First-principles data

amorphous mixed oxide of indium, gallium and zinc in the atomic proportions 1:3:6, O atom (neighbours Ga at 1.96 Å (which has 4 O), Ga at 1.98 Å (4 O), Zn at 1.98 Å (4 O), Zn at 2.24 Å (4 O); 2.81 Å from the defect) at an O vacancy (charge +2; the missing O was bonded to 2 Ga and 2 Zn; nearest metals Zn at 2.1 Å, Ga at 2.5 Å, Zn at 2.5 Å, Ga at 3.3 Å and Ga at 3.3 Å); r2SCAN with a full core hole (remark: such values missed their lab check; a learned potential made the glass; includes a lasting rearrangement of the glass); E$_{onset}$(with defect) − E$_{onset}$(without defect) for the same atom's O K-edge absorption 0.30 eV; shift in the center of gravity of the O K-edge absorption relative to the same atom without the defect -0.23 eV
amorphous In-Ga-Zn oxide (In:Ga:Zn = 2:1:3), O atom (neighbours Zn at 1.92 Å (which has 4 O), Ga at 2.07 Å (5 O), Zn at 2.24 Å (5 O), In at 2.30 Å (5 O), In at 2.34 Å (5 O); 2.88 Å from the defect) at an O vacancy (charge +2; the missing O was bonded to 3 In and 1 Zn; nearest metals In at 2.3 Å, In at 2.3 Å, In at 2.4 Å, Zn at 2.8 Å and Zn at 3.3 Å); r2SCAN with half a core hole (remark: such values missed their lab check; a learned potential made the glass); E$_{onset}$(with defect) − E$_{onset}$(without defect) for the same atom's O K-edge absorption -0.01 eV; shift in the center of gravity of the O K-edge absorption relative to the same atom without the defect 0.14 eV
non-crystalline Ga-Zn oxide of metal composition Ga:Zn = 5:1, O atom (of a hydroxyl; neighbours Ga at 1.84 Å (which has 4 O), Ga at 1.95 Å (5 O); H at 0.977 Å; 0.98 Å from the defect) at interstitial H (charge +1; as a hydroxyl; nearest metals Ga at 2.4 Å, Ga at 2.4 Å, Ga at 2.8 Å, Zn at 2.9 Å and Ga at 3.0 Å); LAK with a full core hole on r2SCAN geometries (remark: such values missed their lab check; a learned potential made the glass); E$_{onset}$(with defect) − E$_{onset}$(without defect) for the same atom's O K-edge absorption 3.09 eV; shift in the center of gravity of the O K-edge absorption relative to the same atom without the defect 1.31 eV
non-crystalline In-Zn oxide of metal composition In:Zn = 2:1, O atom (neighbours In at 2.08 Å (which has 5 O), In at 2.18 Å (5 O), In at 2.24 Å (6 O), In at 2.53 Å (6 O); 1.98 Å from the defect) at an O vacancy (charge +2; the missing O was bonded to 3 In; nearest metals In at 2.0 Å, In at 2.0 Å, In at 2.2 Å, In at 3.4 Å and In at 3.4 Å); r2SCAN with half a core hole (remark: such values missed their lab check; a learned potential made the glass); E$_{onset}$(with defect) − E$_{onset}$(without defect) for the same atom's O K-edge absorption 0.07 eV; shift in the center of gravity of the O K-edge absorption relative to the same atom without the defect -0.45 eV
low-density amorphous structure of InGaZnO$_4$ at 5.24 grams per cubic centimetre, O atom (of a hydroxyl; neighbours Zn at 1.90 Å (which has 4 O), In at 2.14 Å (5 O); H at 0.972 Å; 0.97 Å from the defect) at interstitial H (charge +1; as a hydroxyl; nearest metals Zn at 2.5 Å, In at 2.7 Å, Zn at 3.0 Å, Zn at 3.1 Å and Ga at 3.4 Å); r2SCAN with half a core hole (remark: such values missed their lab check; a learned potential made the glass; includes a lasting rearrangement of the glass); E$_{onset}$(with defect) − E$_{onset}$(without defect) for the same atom's O K-edge absorption 1.98 eV; shift in the center of gravity of the O K-edge absorption relative to the same atom without the defect 1.28 eV
non-crystalline Ga-Zn oxide of metal composition Ga:Zn = 1:1, O atom (of a hydroxyl; neighbours Ga at 1.88 Å (which has 5 O), Zn at 2.12 Å (4 O); H at 0.970 Å; 0.97 Å from the defect) at interstitial H (charge +1; as a hydroxyl; nearest metals Ga at 2.4 Å, Zn at 2.7 Å, Ga at 2.8 Å, Zn at 2.8 Å and Ga at 3.4 Å); r2SCAN with a full core hole (remark: such values missed their lab check; a learned potential made the glass); E$_{onset}$(with defect) − E$_{onset}$(without defect) for the same atom's O K-edge absorption 1.95 eV; shift in the center of gravity of the O K-edge absorption relative to the same atom without the defect 0.62 eV
non-crystalline In-Zn oxide of metal composition In:Zn = 1:5, O atom (of a hydroxyl; neighbours Zn at 2.01 Å (which has 4 O), Zn at 2.10 Å (4 O), In at 2.15 Å (5 O); H at 0.997 Å; 1.0 Å from the defect) at interstitial H (charge +1; as a hydroxyl; nearest metals Zn at 2.4 Å, Zn at 2.4 Å, Zn at 2.5 Å, Zn at 2.6 Å and Zn at 2.7 Å); r2SCAN with a full core hole (remark: such values missed their lab check; a learned potential made the glass; includes a lasting rearrangement of the glass); E$_{onset}$(with defect) − E$_{onset}$(without defect) for the same atom's O K-edge absorption 1.96 eV; shift in the center of gravity of the O K-edge absorption relative to the same atom without the defect 1.35 eV
amorphous In-Zn oxide (In:Zn = 1:1), O atom (of a hydroxyl; neighbours In at 2.19 Å (which has 5 O), In at 2.27 Å (6 O), In at 2.29 Å (6 O); H at 0.987 Å; 0.99 Å from the defect) at interstitial H (charge +1; as a hydroxyl; nearest metals In at 2.6 Å, In at 2.7 Å, In at 2.8 Å, Zn at 3.0 Å and In at 3.1 Å); r2SCAN with a full core hole (remark: such values missed their lab check; a learned potential made the glass); E$_{onset}$(with defect) − E$_{onset}$(without defect) for the same atom's O K-edge absorption 2.02 eV; shift in the center of gravity of the O K-edge absorption relative to the same atom without the defect 1.34 eV
non-crystalline In-Ga oxide of metal composition In:Ga = 3:1, O atom (neighbours In at 2.14 Å (which has 4 O), In at 2.21 Å (6 O), In at 2.27 Å (5 O), In at 2.27 Å (6 O); 2.16 Å from the defect) at an O vacancy (charge +2; the missing O was bonded to 3 In and 1 Ga; nearest metals In at 2.1 Å, In at 2.2 Å, In at 2.6 Å, Ga at 2.6 Å and In at 3.6 Å); LAK with a full core hole on r2SCAN geometries (remark: such values missed their lab check; a learned potential made the glass); E$_{onset}$(with defect) − E$_{onset}$(without defect) for the same atom's O K-edge absorption -0.19 eV; shift in the center of gravity of the O K-edge absorption relative to the same atom without the defect -0.50 eV
amorphous In-Ga-Zn oxide (In:Ga:Zn = 4:2:3), O atom (of a hydroxyl; neighbours In at 2.17 Å (which has 5 O), In at 2.32 Å (6 O), In at 2.34 Å (6 O); H at 0.974 Å; 0.97 Å from the defect) at interstitial H (charge +1; as a hydroxyl; nearest metals Zn at 2.4 Å, In at 2.4 Å, In at 2.7 Å, In at 2.8 Å and In at 3.0 Å); r2SCAN with half a core hole (remark: such values missed their lab check; a learned potential made the glass); E$_{onset}$(with defect) − E$_{onset}$(without defect) for the same atom's O K-edge absorption 2.18 eV; shift in the center of gravity of the O K-edge absorption relative to the same atom without the defect 1.58 eV
non-crystalline In-Zn oxide of metal composition In:Zn = 1:3, O atom (neighbours Zn at 1.94 Å (which has 4 O), Zn at 2.00 Å (3 O), Zn at 2.00 Å (4 O), Zn at 2.13 Å (4 O); 2.59 Å from the defect) at an O vacancy (charge 0; the missing O was bonded to 4 Zn; nearest metals Zn at 1.6 Å, Zn at 1.8 Å, Zn at 1.9 Å, Zn at 2.1 Å and Zn at 3.5 Å); r2SCAN with a full core hole (remark: such values missed their lab check; a learned potential made the glass); E$_{onset}$(with defect) − E$_{onset}$(without defect) for the same atom's O K-edge absorption 0.14 eV; shift in the center of gravity of the O K-edge absorption relative to the same atom without the defect 0.10 eV
non-crystalline Ga$_2$O$_3$, O atom (neighbours Ga at 1.82 Å (which has 4 O), Ga at 1.83 Å (4 O), Ga at 2.18 Å (5 O); 2.43 Å from the defect) at an O vacancy (charge +2; the missing O was bonded to 3 Ga; nearest metals Ga at 1.9 Å, Ga at 2.1 Å, Ga at 2.4 Å, Ga at 3.5 Å and Ga at 3.5 Å); LAK with a full core hole on r2SCAN geometries (remark: such values missed their lab check; a learned potential made the glass); E$_{onset}$(with defect) − E$_{onset}$(without defect) for the same atom's O K-edge absorption -0.64 eV; shift in the center of gravity of the O K-edge absorption relative to the same atom without the defect -0.29 eV